| Compound | Method | Remark | 298 K reaction enthalpy [eV] |
|---|---|---|---|
| the reaction 3 WOF4(g) + 3/2 CH3CH2I(g) → W(s) + 2 WF6(g) + 3 CO(g) + 3 H2(g) + 3/2 HI(g) | ωB97M-V with measured sublimation enthalpies | this method missed its lab check | 4.86 |